First-principles data

compound & case & functional & remark & shortest C-Ir bond length between adsorbate and surface [Å] & shortest C-O bond length between adsorbate and surface [Å] & largest Δd(C-C) on adsorption [Å] & largest Δd(C-H) on adsorption [Å] \\
\hline
CpH adsorbed on Ir(111), with a quarter layer of O in fcc hollows (2×2) & molecular adsorbate, areal density 0.98 nm⁻² & r2SCAN+rVV10 & a bond of the surface opens & 2.13 & 1.43 & 0.194 & 0.014 \\